Calculated properties

thermal atomic layer deposition of Ir by sequential exposure of Ir(100) to (η⁵-C₅H₄Et)Ir(η⁴-1,5-C₈H₁₂) and H2, doses: 10 Pa for 2 s then 100 Pa for 10 s, with 5 s purges, cod: 1,5-cyclooctadiene; a mean-field microkinetic model on rev-vdW-DF2 (worse than guessing on published processes) (remark: this model missed its lab check; the model has no sink for the precursor's carbon, so any that stays limits growth; no growth of Ir; that may be false, as this functional puts deposition too far uphill); net Ir growth per cycle (100 °C) 0.00 atoms/nm²; net Ir growth per cycle (200 °C) 0.00 atoms/nm²
thermal IrAl ALD (starting surface: Al/Ir-terminated IrAl(110), dose order: Ir(acac)3, Al(CH3)3, H2), doses: 10 Pa for 2 s then 100 Pa for 10 s then 100 Pa for 10 s, with 5 s purges, acac: acetylacetonate; a mean-field microkinetic model on r2SCAN+rVV10//rev-vdW-DF2 (worse than guessing on published processes) (remark: this model missed its lab check; the model has no sink for the precursor's carbon, so any that stays limits growth; the cycles deposit an excess of the co-reactant's metal, with solid Al4C3 favoured; the co-reactant alone keeps depositing its own metal); net Ir growth per cycle (400 °C) 0.0097 atoms/nm²